Computed values

compound  space group  system  theory  result
C<sub>15</sub>H<sub>10</sub>Br<sub>2</sub>N<sub>2</sub>O<sub>2</sub>  P-1  -  r²SCAN+rVV10  ΔH<sub>f</sub> -0.08 eV per atom
C<sub>10</sub>H<sub>11</sub>ClN<sub>2</sub>O<sub>2</sub>S  P-1  -  r²SCAN+rVV10  44 component of the elastic stiffness tensor in Voigt notation 9.6 GPa; 55 component of the elastic stiffness tensor in Voigt notation 3.9 GPa; 66 component of the elastic stiffness tensor in Voigt notation 5.3 GPa; 14 component of the elastic stiffness tensor in Voigt notation 0.5 GPa; 15 component of the elastic stiffness tensor in Voigt notation -0.1 GPa; 16 component of the elastic stiffness tensor in Voigt notation 0.9 GPa
Gd2Zn6Ge3  P-62m  -  r2SCAN meta-GGA  G 57.4 GPa; Young's modulus 141 GPa; Poisson's ratio 0.23; calculated density 7.76 g/cm³; B 87.5 GPa; universal anisotropy 0.00
LaMg<sub>3</sub>In<sub>2</sub>  Immm  -  r2SCAN meta-GGA  mean net atomic charge of La from Bader analysis 1.21 e; mean net atomic charge of Mg from Bader analysis 1.29 e; mean net atomic charge of In from Bader analysis -2.49 e
InGa<sub>3</sub>Se<sub>4</sub>  P6<sub>3</sub>mc  -  HSE06 hybrid DFT  theoretical VBM–CBM gap 1.55 eV
TlCrPuO<sub>6</sub>  P-31c  -  r²SCAN+U  E<sub>hull</sub> 176 meV/atom; calculated density 8.62 g/cm³
Mg4MnSe5  I-4  -  r²SCAN+rVV10  Weiss temperature -2.4 K
FrCaPS<sub>4</sub>  P2<sub>1</sub>/m  -  r²SCAN+rVV10  electron effective mass m<sub>e</sub>* along the b direction 0.54 m_0; effective mass of electrons at an angle of 11° to the normal of the ab plane 0.74 m_0; m<sub>e</sub>* at 11° from a 1.1 m_0
SrRh<sub>2</sub>Cu  R3m  -  r2SCAN meta-GGA  resistivity × MFP, worst axis 102 ×10⁻¹⁶ Ω m²; charge-current spin polarization P<sub>j</sub> 17 %
EuGdH<sub>4</sub>  P4/mmm  151Eu Mössbauer spectroscopy  r2SCAN meta-GGA  Eu isomer shift relative to EuF<sub>3</sub> -8.5 mm/s; Mössbauer quadrupole coupling of europium -4.65 mm/s; europium electric field gradient (V<sub>zz</sub>) -3.70 ×10²¹ V/m²; electric field gradient asymmetry η at the europium nucleus 0.00
NbSb<sub>2</sub> (niobium diantimonide)  I4/mcm  -  r2SCAN meta-GGA  dip position in the reflection spectrum 480 nm; reflectance at the dip 48 %
Mg<sub>2</sub>Ag<sub>4</sub>Au<sub>3</sub>  C2/m  -  r2SCAN meta-GGA  atomic volume 17.4 Å³ per atom
Cr<sub>4</sub>SnSe<sub>8</sub>  F-43m  -  r²SCAN + SOC  orbital moment of Cr for a-axis magnetisation -0.006 μB
NbNiIrAl  I-4m2  193Ir Mössbauer spectrum  r2SCAN meta-GGA  δ<sub>IS</sub> (Ir, rel. to Ir metal) 1.20 mm/s
Fr<sub>2</sub>AsCl<sub>5</sub>  I4mm  -  r²SCAN+rVV10  mean Bader atomic volume of francium 41.2 Å^3; mean Bader atomic volume of arsenic 17.1 Å^3; mean Bader atomic volume of chlorine 32.5 Å^3
CsSc(SO<sub>4</sub>)<sub>2</sub>  P-3m1  -  r2SCAN meta-GGA  atomic volume 17.1 Å³ per atom
Y<sub>2</sub>PdPt  P2<sub>1</sub>/m  -  r2SCAN meta-GGA  reflectance at 450 nm 46 %; reflectance at 550 nm 45 %; reflectance at 633 nm 47 %; reflectance at 650 nm 48 %
Ba<sub>2</sub>AgGe<sub>2</sub>Si  Fmmm  -  r2SCAN meta-GGA  plasma frequency ω<sub>p</sub> 0.95 eV; Fermi velocity v<sub>F</sub> (rms) 2.52 ×10⁵ m/s; resistivity–mean free path product (ρλ) 157 ×10⁻¹⁶ Ω m²; lowest plasma frequency ω<sub>p</sub> 0.79 eV; largest intraband plasma frequency 1.17 eV; ρ × λ (best axis) 110 ×10⁻¹⁶ Ω m²
Hf4Bi2AsP  P-3m1  -  r2SCAN meta-GGA  absorptive part of the interband relative permittivity at 3 eV 20; absorptive part of the interband relative permittivity at 5 eV 9.8
CsNa2CrS4  I-42m  -  r²SCAN+rVV10  electron density-of-states effective mass 1.7 m_0; effective density of states at the conduction band edge at 300 K 5.6e+19 cm^-3; energy of the next same-spin conduction band above the lowest conduction band 0.88 eV; hole effective mass m<sub>h</sub>* 4.2 m_0; hole density-of-states effective mass 4.7 m_0; valence-band effective DOS at 300 K 2.5e+20 cm^-3
Cu<sub>3</sub>In<sub>2</sub>(PO<sub>4</sub>)<sub>4</sub>  P2<sub>1</sub>/c  -  r2SCAN meta-GGA  band gap pressure coefficient -11.8 meV/GPa; theoretical ∂E<sub>g</sub>/∂(ln V) 1.09 eV; theoretical logarithmic volume derivative of the minimum direct bandgap 1.29 eV; volume dependence of the magnetic moment, ∂ln m/∂ln V -0.03; B 92.1 GPa
YCo  R-3m  -  r²SCAN+rVV10  orbital-resolved DOS at E<sub>F</sub> for Y 4d (eV⁻¹ per Y atom) 0.66; orbital-resolved DOS at E<sub>F</sub> for Co 3d (eV⁻¹ per Co atom) 0.32
Mn<sub>3</sub>FeTe<sub>6</sub>  R3  -  r2SCAN meta-GGA  ΔH<sub>f</sub> -0.32 eV per atom
Zr<sub>2</sub>Au<sub>6</sub>In  C2/m  -  r2SCAN meta-GGA  44 component of the elastic stiffness tensor in Voigt notation 23.7 GPa; 55 component of the elastic stiffness tensor in Voigt notation 56.4 GPa; 66 component of the elastic stiffness tensor in Voigt notation 12.0 GPa; 15 component of the elastic stiffness tensor in Voigt notation -5.8 GPa; 25 component of the elastic stiffness tensor in Voigt notation 14.6 GPa; 35 component of the elastic stiffness tensor in Voigt notation -0.3 GPa